Computed values

HSE06 on r2SCAN+rVV10 geometries predicts that antipolar o-Hf₀.₂₅Zr₀.₇₅O₂ (Pbca) (zero stress, one Zr₂₄Hf₈O₆₄ special quasirandom structure (SQS)) has a computed VBM–CBM gap of 5.55 eV.
HSE06 on r2SCAN+rVV10 geometries predicts that HfO₂ in the polar orthorhombic Pca2_1 phase ((011) film under -2% biaxial strain, lowest of the unconstrained polarization-reversal paths found, 32 f.u. reversed) has a computed VBM–CBM gap (at the transition state) of 6.18 eV.
HSE06 on r2SCAN+rVV10 geometries predicts that Si-doped antipolar o-HfO₂ (Pbca) with Si on 3.12% of cation sites and 1.56% of O sites vacant without charge compensation (zero stress, one Hf₃₁SiO₆₃ special quasirandom structure (SQS)) (remark: not checked against measurements) has a computed VBM–CBM gap (counting any defect levels) of 3.29 eV.
DFT (r2SCAN) gives tetragonal P42/nmc ZrO₂ with Ca substituting 6.25% of the cation sites and charge-compensating vacancies on 3.12% of the O sites (-2% biaxial strain relative to the polar phase's (111) plane, lowest-energy orientation for this phase, one Zr₃₀Ca₂O₆₂ SQS cell) (remark: not checked against measurements; the tetragonal cell is distorted, and is tetragonal only on average) a computed VBM–CBM gap (counting any defect levels) of 4.40 eV.
HSE06 on r2SCAN+rVV10 geometries predicts that (Nb, N)-codoped HfO₂ in the antipolar Pbca structure (12.5% cation and 6.25% anion substitution, respectively) (zero stress, one Hf₂₈Nb₄O₆₀N₄ special quasirandom structure (SQS)) (remark: not checked against measurements) has a computed VBM–CBM gap (counting any defect levels) of 3.71 eV.
r2SCAN+rVV10 predicts that Ba-substituted polar orthorhombic Hf₀.₅Zr₀.₅O₂ with Ba on 3.12% of cation sites and 1.56% of the O sites vacant to compensate it ((111) layer biaxially strained by 0%, one Zr₁₆Hf₁₅BaO₆₃ quasirandom cell, no configurational averaging) (remark: not checked against measurements) has a computed VBM–CBM gap (counting any defect levels) of 4.32 eV.
HSE06 on r2SCAN+rVV10 geometries predicts that the antipolar Pbca polymorph of Hf₀.₅Zr₀.₅O₂ co-substituted with aluminum (6.25% of metal sites) and scandium (6.25% of metal sites) and compensated by oxygen vacancies (3.12% of oxygen sites) (zero stress, one Hf₁₄Zr₁₄Al₂Sc₂O₆₂ special quasirandom structure (SQS)) (remark: not checked against measurements) has a computed VBM–CBM gap (counting any defect levels) of 5.26 eV.
HSE06 on r2SCAN+rVV10 geometries gives tetragonal (P42/nmc) Hf0.5Zr0.5O2 with Ga on 6.25% of the cation sites and compensating vacancies on 1.56% of the O sites (clamped to the polar phase's (001) plane at 0% biaxial strain, in its own lowest orientation, one quasi-random Hf15Zr15Ga2O63 cell) (remark: not checked against measurements; the tetragonal cell is distorted, and is tetragonal only on average) a computed VBM–CBM gap (counting any defect levels) of 5.76 eV.
hybrid DFT (HSE06) predicts that Y-doped m-ZrO₂ (space group P21/c), 6.25 cat.% Y, with 1.56% compensating and 1.56% uncompensated vacancies on the O sites (zero stress, one Zr₃₀Y₂O₆₂ special quasirandom structure (SQS)) (remark: not checked against measurements) has a computed VBM–CBM gap (counting any defect levels) of 2.39 eV.
HSE06 on r2SCAN+rVV10 geometries gives P21/c HfO₂ with 3.12% of the cations replaced by Mg, charge-balanced by O vacancies at 1.56% site concentration (-2% biaxial strain relative to the polar phase's (001) plane, lowest-energy orientation for this phase, one Hf₃₁MgO₆₃ SQS cell) (remark: not checked against measurements) a computed VBM–CBM gap (counting any defect levels) of 5.61 eV.
HSE06 on r2SCAN+rVV10 geometries gives a 5-layer stack of BN in Ab Bc Ca Bc Ca stacking (sites lettered from the bottom, anions in capitals) (remark: not checked against measurements) a computed VBM–CBM gap of 5.51 eV.
HSE06 on r2SCAN+rVV10 geometries predicts that the 180° polarization domain wall on (11-20) in wurtzite-structure MgTe ((11-20) armchair IDB, εxx = εyy = -3% with z ∥ c) (remark: not checked against measurements; small changes of the gap are unreliable) has a computed VBM–CBM gap (of a single domain, on the supercell's k-mesh) of 3.27 eV, a computed VBM–CBM gap (with the walls, on the supercell's k-mesh) of 3.33 eV, a valence-band edge shift with respect to the single domain of -0.01 eV and an Ec − Ec(single domain) of 0.04 eV.
HSE06 on r2SCAN+rVV10 geometries gives Al₀.₇₅Sc₀.₂₅N (wurtzite), Gd content 12.5% of cation sites (zero stress, one Al₃₀Sc₁₂Gd₆N₄₈ special quasirandom structure (SQS)) (remark: this method missed its lab check; 4f levels left out) a computed VBM–CBM gap (counting any defect levels) of 4.24 eV.
HSE06 on r2SCAN+rVV10 geometries predicts that antipolar orthorhombic (Pbca) HfO2 with Gd on 3.12% of the cation sites and Nb on 3.12% of the cation sites (stress-free, one quasi-random Hf30GdNbO64 cell) (remark: not checked against measurements; 4f levels left out) has a computed VBM–CBM gap (counting any defect levels) of 4.74 eV.
hybrid DFT (HSE06) gives tetragonal P42/nmc HfO₂ with Lu substituting 6.25% of the cation sites and charge-compensating vacancies on 1.56% of the O sites (zero stress, one Hf₃₀Lu₂O₆₃ special quasirandom structure (SQS)) (remark: not checked against measurements) a computed VBM–CBM gap (counting any defect levels) of 6.01 eV.
DFT (LDA) predicts that yttrium-doped Ga₀.₇₅Sc₀.₂₅N, rocksalt phase, doping level 4.17% of cation sites (zero stress, one Ga₃₄Sc₁₂Y₂N₄₈ special quasirandom structure (SQS)) (remark: the same calculation in HSE06 missed its lab check) has a computed VBM–CBM gap (counting any defect levels) of 1.34 eV.
r2SCAN+rVV10 predicts that barium-doped HfO₂, antipolar orthorhombic phase (Pbca), 3.12% of cation sites doped, 1.56% of oxygen sites vacant as compensation (-1% biaxial strain relative to the polar phase's (001) plane, lowest-energy orientation for this phase, one Hf₃₁BaO₆₃ SQS cell) (remark: not checked against measurements) has a computed VBM–CBM gap (counting any defect levels) of 4.68 eV.
HSE06 on r2SCAN+rVV10 geometries predicts that a parallel bilayer of MoS2 in AbA BcB stacking (under a vertical pressure of 8 GPa, sites lettered from the bottom, anions in capitals) (remark: not checked against measurements) has a computed VBM–CBM gap of 1.07 eV.
DFT-PBEsol predicts that wurtzite AlN co-doped with Zn (16.7% of cation sites) and Zr (16.7% of cation sites) (zero stress, one Al₃₂Zn₈Zr₈N₄₈ special quasirandom structure (SQS)) (remark: the same calculation in HSE06 missed its lab check) has a computed VBM–CBM gap (counting any defect levels) of 1.83 eV.
HSE06 on r2SCAN+rVV10 geometries predicts that polar orthorhombic (Pca21) HfO₂ with Sn on 3.12% of the cation sites (stress-free, single Hf₃₁SnO₆₄ special quasirandom structure, lowest-barrier path found without constraints for polarization reversal in 32 formula units) has a computed VBM–CBM gap (at the transition state) of 5.69 eV.
DFT (LDA) gives zinc blende AlN with Sc on 8.33% of the cation sites (stress-free, one quasi-random Al44Sc4N48 cell) (remark: the same calculation in HSE06 missed its lab check) a computed VBM–CBM gap (counting any defect levels) of 3.19 eV.
DFT (r2SCAN) gives polar orthorhombic (Pca21) Hf0.5Zr0.5O2 with Al on 6.25% of the cation sites and Ta on 6.25% of the cation sites (stress-free, one quasi-random Hf14Zr14Al2Ta2O64 cell) (remark: not checked against measurements) a computed VBM–CBM gap (counting any defect levels) of 4.23 eV.
DD-PBE0 on r2SCAN+rVV10 geometries predicts that anatase-type TiO₂ containing 1 oxygen vacancy and 2 Ti-site Gd for every 12 formula units (lowest-energy configuration found, zero stress, space group P1) (remark: not checked against measurements; the anatase cell is partly reconstructed; 4f levels left out) has a computed VBM–CBM gap of 4.20 eV.
DD-PBE0 on r2SCAN+rVV10 geometries gives perovskite SrTiO3 with 1 Hf for Ti in 4 formula units ((001) film clamped to the lattice of SrVO3, space group P4) (remark: not checked against measurements; for one orientation of the dopants) a computed VBM–CBM gap of 3.88 eV.
hybrid DFT (HSE06) predicts that polar orthorhombic (Pca21) Hf0.5Zr0.5O2 with Al on 6.25% of the cation sites, Ce on 3.12% of the cation sites and compensating vacancies on 1.56% of the O sites (stress-free, one quasi-random Zr15Hf14Al2CeO63 cell) (remark: not checked against measurements) has a computed VBM–CBM gap (counting any defect levels) of 3.68 eV.
DFT-PBEsol predicts that indium-doped zinc blende AlN, 41.7 at.% on the cation sublattice (zero stress, one Al₂₈In₂₀N₄₈ special quasirandom structure (SQS)) (remark: the same calculation in HSE06 missed its lab check) has a computed VBM–CBM gap (counting any defect levels) of 1.46 eV.
HSE06 on r2SCAN+rVV10 geometries predicts that tetragonal P42/nmc ZrO₂ with Mg substituting 3.12% of the cation sites and charge-compensating vacancies on 1.56% of the O sites (+3% biaxial strain relative to the polar phase's (111) plane, lowest-energy orientation for this phase, one Zr₃₁MgO₆₃ SQS cell) (remark: not checked against measurements; the tetragonal cell is distorted, and is tetragonal only on average) has a computed VBM–CBM gap (counting any defect levels) of 5.37 eV.
r2SCAN+rVV10 gives Sc-doped layered hexagonal GaN (8.33% of cation sites, layers held flat) (epitaxially strained to the (0001) plane of the wurtzite phase at -2% biaxial strain, single Ga₄₄Sc₄N₄₈ SQS) (remark: the same calculation in HSE06 missed its lab check) a computed VBM–CBM gap (counting any defect levels) of 2.52 eV.
HSE06 on r2SCAN+rVV10 geometries gives Gd-substituted polar orthorhombic ZrO₂ with Gd on 6.25% of cation sites and 1.56% of the O sites vacant to compensate it ((001) layer biaxially strained by +2%, one Zr₃₀Gd₂O₆₃ quasirandom cell, no configurational averaging) (remark: not checked against measurements; 4f levels left out) a computed VBM–CBM gap (counting any defect levels) of 4.97 eV.
DFT (LDA) gives SrTiO₃ (perovskite, 8 f.u. cell, 4 Ca in place of Sr) (one quasi-random cell, (001) film clamped to the lattice of LaNiO3, space group Pm) (remark: not checked against measurements; for one orientation of the dopants) a computed VBM–CBM gap of 2.19 eV.
DFT-PBEsol gives (Ca, Ta)-codoped GaN in the rocksalt structure (33.3% and 16.7% of cation sites, respectively) (zero stress, one Ga₂₄Ca₁₆Ta₈N₄₈ special quasirandom structure (SQS)) (remark: the same calculation in HSE06 missed its lab check) a computed VBM–CBM gap (counting any defect levels) of 1.52 eV.
HSE06 on r2SCAN+rVV10 geometries gives the tetragonal polymorph of ZrO₂ (P42/nmc) with 12.5% of its cation sites taken by Ga and 12.5% by Ta (zero stress, one Zr₂₄Ga₄Ta₄O₆₄ special quasirandom structure (SQS)) (remark: not checked against measurements) a computed VBM–CBM gap (counting any defect levels) of 5.27 eV.